Computed values

[HSE06] periclase (MgO), scandium-boron pair (Sc_Mg–B_Mg), most stable geometry for each charge state (remark: the supercell may bias an open shell's anisotropy; not checked against measurements): ε(+1/0) − E_VBM at ΔV/V = -1.5% (hydrostatic) = 5.854 eV, ε(+1/0) − E_VBM at ΔV/V = +1.5% (hydrostatic) = 5.692 eV, (+1/0) transition level above the valence band maximum under -2% biaxial (001) in-plane strain, for the lowest-energy orientation = 5.708 eV, (+1/0) transition level above the valence band maximum under +2% biaxial (001) in-plane strain, for the lowest-energy orientation = 5.515 eV, (+1/0) charge transition level above the VBM at -1% strain under uniaxial stress along [110], most favorable defect orientation = 5.712 eV, (+1/0) charge transition level above the VBM at +1% strain under uniaxial stress along [110], most favorable defect orientation = 5.634 eV
[LDA on r2SCAN+rVV10 geometries] a shorted capacitor of polar (Pca21) Hf0.5Zr0.5O2 (001) between W(110) electrodes, 8 cation planes thick, ordered alloy, bcc W strained to fit the film, abrupt single-domain model, polarization counted from cubic fluorite, with Nb in place of all the outermost cations and 1/2 O added for each outermost cation at its top interface, polarized away from the top interface (remark: not checked against measurements): change in electron barrier height at the top interface relative to the stoichiometric interface = 0.18 eV
[optB88-vdW//rev-vdW-DF2] adsorbed cyclic C(CHCH₃)CHCHCHCH on the CoSi₂(110) surface exposing both Co and Si (remark: the same calculation in rev-vdW-DF2 missed its lab check): chemisorption or physisorption energy (negative if bound) = -2.15 eV, ΔE_f [CH₄(g)/H₂(g) reference] = 6.07 eV
[RPBE//rev-vdW-DF2] CH₃CHOH* on CH₂CHCH₂-precovered Ir(111), 2.9 CH₂CHCH₂ nm⁻², simulation cell of 1.03 nm² in the surface plane (remark: the same calculation in rev-vdW-DF2 missed its lab check on clean surfaces): E_form (ref. CH₄(g), H₂O(g), H₂(g)) = 3.14 eV, ΔE_ads relative to the clean surface (positive = weaker adsorption) = 0.80 eV
[ωB97M-V//r2SCAN+rVV10] SiMe3Cl adsorbed on α-cristobalite SiO2(101) with 4.9 Si-H per nm², intact molecule, surface coverage 0.61 nm^-2 (remark: not checked against measurements): E_slab+ads − E_slab − E_ads,free = -0.39 eV
[r2SCAN molecular dynamics] fluorinated monoclinic HfO2(001), with 7.6 bridging F per nm², then modified (added HF: 0.9 per nm²), recoil ejection of HfF3 from the surface, kick along the outward normal to the group HfF3 as a whole with ligands that it shared with its neighbours, which has 4 Hf-O and 2 F-Hf bonds to the surface and whose Hf lies 1.74 Å below the highest atom, 1.06 nm² cell at 0 K (remark: not checked against measurements; may be off, as the trajectory didn't conserve energy well; it passes close to another atom; the threshold for a recoil of one of its atoms alone could be quite different): minimum recoil energy for the Hf to leave as HfF₃(OH) = 11.6 eV
[r2SCAN molecular dynamics] initially clean Mo(100) with 7.6 F atoms added per nm², recoil ejection of MoF from the surface, MoF kicked as a unit along the outward surface normal, shared ligands included, bound by 9 Mo-Mo, 1 Mo-F and 1 F-Mo bonds, Mo 1.52 Å below the topmost atom, 0.79 nm² supercell, T = 0 K, one 8.575 eV recoil trajectory: instantaneous restoring force experienced by the MoF moiety at time 15.12 fs = 5.62 eV/Å, instantaneous restoring force experienced by the MoF moiety at time 32.21 fs = 2.99 eV/Å, instantaneous restoring force experienced by the MoF moiety at time 51.55 fs = 1.74 eV/Å, instantaneous restoring force experienced by the MoF moiety at time 74.42 fs = 1.48 eV/Å, instantaneous restoring force experienced by the MoF moiety at time 100.57 fs = 1.06 eV/Å, instantaneous restoring force experienced by the MoF moiety at time 129.99 fs = 0.71 eV/Å
[r2SCAN + transition-state theory with a kT/h prefactor] a Ga dangling bond (backed by three N) near the interface of SiO2 on the polar faces of GaN, 0.7 Å into the GaN from interface 1, the Ga face, (0001), of GaN against SiO2, total charge 0, reaction: Ga• + NH3 → Ga-NH2 + H (remark: one path at one site in one model; the released atom ends up bonded, not free; only one step of a longer route, starting from an intermediate; not checked against measurements): log10 of the forward rate constant (s⁻¹) from the ZPE-corrected barrier at 125 °C = -2.4, log10 of the forward rate constant (s⁻¹) from the ZPE-corrected barrier at 400 °C = 4.1, log10 of the backward rate constant in s⁻¹, including ZPE correction, at 125 °C = 9.6, log10 of the backward rate constant in s⁻¹, including ZPE correction, at 400 °C = 11.2
[HSE06 on r2SCAN geometries] a-In-Ga-O (cation ratio In:Ga = 1:2), O atom (neighbours Ga at 1.86 Å (which has 4 O), Ga at 1.89 Å (5 O), In at 2.13 Å (4 O); 3.47 Å from the defect) at interstitial H (charge -1; as H on metal; nearest metals Ga at 1.6 Å, In at 1.9 Å, Ga at 2.9 Å, Ga at 3.3 Å and In at 3.6 Å) (remark: such values missed their lab check; a learned potential made the glass; usually not the lowest form at this charge): oxygen-17 quadrupolar coupling C_Q = 6.60 MHz, electric field gradient asymmetry parameter = 0.15
[HSE06] beta-Ga2O3 (space group C2/m), Mg on Ga's site next to Sn on Ga's site, charge +1, spin 1/2, on the Ga site with 6 O at a mean 2.00 Å and the Ga site with 6 O at a mean 2.00 Å, about C1 symmetry, nucleus: Ga with 6 O at 1.93 to 2.09 Å, 2.09 Å from the atom with the most spin (remark: the isotropic part lacks core polarization): ⁶⁹Ga A-tensor eigenvalue of least magnitude = -40.6 MHz, ⁶⁹Ga principal hyperfine coupling constant (second largest in magnitude) = -41.2 MHz, gallium-69 hyperfine parameter along the principal axis of strongest coupling = -41.9 MHz
[ωB97M-V//r2SCAN+rVV10] SiH(NMe2)3 adsorbed on Ge(100)-(2×1), with one OH and one H on each dimer, and every OH on the same side of the row, intact molecule, surface coverage 0.78 nm^-2 (remark: not checked against measurements; at best metastable, as a reacted form is lower in r2SCAN+rVV10): E_slab+ads − E_slab − E_ads,free = -0.85 eV
[PBEsol on HSE06 geometries] C (space group Fd-3m), Al on C's site next to N on C's site, charge -1, spin 1/2, about Cs symmetry, nucleus: Al with 1 N at 1.71 Å and 3 C at 1.78 to 1.80 Å, part of the defect, 2.64 Å from the atom with the most spin: ²⁷Al nuclear quadrupole coupling constant (NQCC) = 8.87 MHz, spin density integrated over the atom's Voronoi cell = 0.004 electrons
[HSE06 on r2SCAN+rVV10 geometries] layered hexagonal (held flat) AlN with Ga on 8.33% of the cation sites and Lu on 8.33% of the cation sites, stress-free, one quasi-random Al40Ga4Lu4N48 cell (remark: not checked against measurements): E_VBM − E_VBM(wurtzite), aligned at the anions = 1.15 eV, CBM relative to wurtzite CBM (aligned at the anions) = 0.20 eV
[r2SCAN] C on Si's site near the interface of nitrided SiO2 on the polar faces of 4H-SiC, depth 1.9 Å in a-SiO₂ from interface 2, C-face 4H-SiC(0001̄)/nitrided SiO₂, site bound to 4 O (remark: one site in one model; the same calculation in HSE06 missed its lab check): defect effective U parameter centered on charge state +1 = 0.31 eV
[r2SCAN] a-Ga-Zn-O (cation ratio Ga:Zn = 1:1), Zn atom (bonded to 4 O at 1.90 to 2.01 Å), defect-free, melt-quenched sample 7 (remark: such values missed their lab check; a learned potential made the glass): zinc-67 quadrupolar coupling C_Q = 21.9 MHz, electric field gradient asymmetry parameter = 0.56
[RPBE//rev-vdW-DF2] adsorbed cyclo[CH(SiI₂)CHCHCHCH] on tetragonal MoSi₂(110) with Mo/Si termination (remark: the same calculation in rev-vdW-DF2 missed its lab check; some starts fell apart, so it may be short-lived): formation energy w.r.t. HI(g) + SiH₄(g) + CH₄(g) + H₂(g) = 4.07 eV
[PBEsol + Landauer transport] O-doped Σ17(530)[001] symmetric tilt grain boundary in bcc W, at interstitial sites, 1.14 atoms nm⁻² of solute (remark: the same calculation in r2SCAN missed its lab check on pure metals' clean boundaries; the solute changed the boundary's structure; may not be converged): solute-induced increase in specific grain boundary resistance = -0.070 fΩ m², specific resistance = 1.33 fΩ m², 1 − T̄ (T̄ = mean electron transmission probability) = 55.1 %, ballistic Landauer conductance per unit area = 0.4139 ×10¹⁵ S/m²
[r2SCAN on r2SCAN+rVV10 geometries] chlorinated α-Al₂O₃(0001) surface with 5.1 nm⁻² terminal Cl and 5.1 nm⁻² bridging OH, surface O atom (bonded to 3 Al, and to Ti of the adsorbate; 2.6 Å below the adsorbate-free surface's top heavy atom; one of 3 alike) beside the adsorbed product of the step O-H* + Ti(OiPr)4 → O-Ti(OiPr)3* + iPrOH, adsorbate coverage of 0.73 per nm² (remark: the product may have lower forms): Bader atomic charge q(O) in the electronic ground state = -1.61 e, Bader charge on O in the core-hole state, including the charge of the hole = -0.94 e, highest minus lowest initial-state O 1s core-level shift (CLS) among like atoms = 0.44 eV
[rev-vdW-DF2] solid Ru(thd)3, ordered model of a disordered molecular solid, space group C2/c, 4 formula units in the primitive cell, assumed isostructural with the scandium analog: ρ = 1.201 g/cm3, unique-axis lattice constant = 17.333 angstrom
[HSE06 on r2SCAN geometries] In₂O₃ (amorphous), O atom (bonded to 3 In at 2.04 to 2.11 Å) (the higher in coupling of 2 such), defect-free, melt-quenched sample 5 (remark: such values missed their lab check; a learned potential made the glass): oxygen-17 quadrupolar coupling C_Q = 5.61 MHz
[PBEsol ΔSCF on HSE06 geometries] amorphous Al2O3 on amorphous InGaZnO4, added Cl atom (bonded to 1 Ga at 2.41 Å and 1 Zn at 2.46 Å with an angle of 142°; 0.6 Å into the amorphous InGaZnO4 from the interface) at an O vacancy with added 2 Cl (charge 0; 0.9 Å into the amorphous InGaZnO4 from the interface) in a stack (remark: atoms' shifts narrowly missed their lab check; one small model of the interface; includes a wider rearrangement of the stack): Cl 2p3/2 photoelectron binding energy E_b (from the a-InGaZnO₄ valence-band top, scale anchored to one experimental line) = 197.15 eV
[PBEsol on r2SCAN geometries] AlSc (space group Pm3̄m), substitutional zirconium on the aluminum site (Zr_Al) (remark: not checked against measurements): solution energy of Zr relative to bulk Zr and bulk Al = 0.72 eV
[HSE06 on r2SCAN geometries] amorphous In-Ga oxide (In:Ga = 2:1), O atom (neighbours Ga at 1.83 Å (which has 4 O), In at 2.10 Å (6 O), In at 2.40 Å (5 O); 2.37 Å from the defect) at interstitial H (charge -1; as H on metal; nearest metals In at 1.9 Å, In at 2.0 Å, In at 2.3 Å, Ga at 3.2 Å and In at 3.3 Å) (remark: such values missed their lab check; a learned potential made the glass; usually not the lowest form at this charge): oxygen-17 quadrupolar coupling C_Q = 5.03 MHz, electric field gradient asymmetry parameter = 0.61
[r2SCAN+rVV10] V_S–H complex near the a-SiO₂/1L-MoS₂ interface, distance to interface 1 = 1.5 Å, in 1L-MoS₂ (remark: one site in one model; a broken-symmetry spin state; not checked against measurements): binding energy (positive if bound) relative to interstitial H 0.4 Å into the monolayer MoS2 (Fermi level at the CBM of monolayer MoS2) = 1.84 eV